Computed values

Q: What does r2SCAN+D3(BJ)-ATM give for Sc4ZrZn(110) (P4/mmm) (6.8 Å film)?
A: The work function is 3.25 eV.